Ag4S5O [C2, monoclinic] by HSE06 (remark: doubtful: it includes the strain energy of another functional's geometry) -> energy of mixing ΔE_mix (reference states: Ag2O3 and Ag2S3, both in space group Fdd2) 26.50 meV/atom